At the r2SCAN meta-GGA level, Mo on the Al site at the Σ3 (111)[1-10] symmetric tilt grain boundary of CsCl-type RuAl (GB solute coverage = 1.62 atoms nm⁻²) (remark: the solute's site lies off the boundary plane) shows a d_min(Mo-Ru) of 2.52 Å, a d_min(Mo-Al) of 3.02 Å, a molybdenum solute charge by Bader partitioning of 0.84 e and a segregation-induced normal expansion of the grain boundary, relative to the undecorated boundary of 0.04 Å.